Calculated properties

[harmonic transition-state theory on r2SCAN+rVV10//rev-vdW-DF2] reaction Mo(EtCp)* + O* → Mo(cyclo[C(CH2CH2)CHCHCHCH])* + OH* on Mo(110) (remark: the same calculation in rev-vdW-DF2 missed its lab check on barriers): log10 of the forward rate constant in s⁻¹ (200 °C, per site at unit coverages) = -7.1, log10 of the forward rate constant in s⁻¹ (300 °C, per site at unit coverages) = -3.7, log10 of the forward rate constant in s⁻¹ (400 °C, per site at unit coverages) = -1.3, log10 of the backward rate constant in s⁻¹ (300 °C, per site at unit coverages) = 1.8
[harmonic transition-state theory on rev-vdW-DF2] the reaction RuH2(PF3)* → RuH(PF3)* + H* on Ru(0001) (remark: this method missed its lab check on barriers; the barrier may be too low, as DFT didn't follow the whole path): log10 of the forward rate constant in s⁻¹ (200 °C) = 12.1, log10 of the forward rate constant in s⁻¹ (300 °C) = 12.3, log10 of the forward rate constant in s⁻¹ (400 °C) = 12.4
[harmonic transition-state theory on rev-vdW-DF2] RhCl(CO)2* → Rh(CO)2* + Cl* on Rh(111) already carrying 7.9 × 10¹⁴ CO/cm², 1.01 nm² surface supercell (remark: this method missed its lab check on clean surfaces' barriers; an adsorbed state may be short-lived; the barrier may be too high, as the path starts above the reactants' lowest state; the layer rearranges into a higher form than its reference, and a lower one may exist; may be too fast, as any rise to the separated fragments isn't counted): log10 of the forward rate constant in s⁻¹ (200 °C) = 8.1, log10 of the forward rate constant in s⁻¹ (300 °C) = 9.0, log10 of the forward rate constant in s⁻¹ (400 °C) = 9.7